Computed values

r2SCAN+rVV10 run on Bi₈Rh₅ (103) [C2/m] finished: E_surf = 0.7 J m⁻²
r2SCAN run on ThZnN₂ (101) [Pnma] (remark: on (101), C next to Th, H to N and Th) finished: r2SCAN activation energy for CH₄ dissociation from the gas phase = 0.88 eV, ΔE‡_diss(CH₄*, r²SCAN) = 1.04 eV, E_TS for CH₄ dissociation in r2SCAN = 0.88 eV
r2SCAN run on CaSc3Rh8Ga4 [Pm-3m] finished: magnetic moment per atom = 0.0 μB/atom
HSE06, as a correction to r2SCAN+rVV10 run on Rh₄Sc₃YTe₄ (100) [P4̄3m] (remark: about 0.3 eV less on a face of like energy) finished: ionisation energy (IE) of the most stable crystal face calculated with HSE06 = 3.72 eV, HSE06 electron affinity = 2.68 eV